DFT results

4H-SiC (space group P63mc), B-for-Si substitution (BSi) by the study of a defect (r²SCAN, against HSE06's band edges) → dopant formation energy at mid-gap 1.36 eV
Zn3BeO4 (space group I-42m), Li on Zn's site by the study of a defect (r²SCAN, against HSE06's band edges, with one trapped carrier's self-interaction removed) → dopant formation energy at mid-gap 0.48 eV